LAK run on Ge5C3 [#215] (remark: doubtful: it includes the strain energy of another functional's geometry) finished: mixing energy relative to C and Ge in the Fd-3m structure = 612.2 meV per atom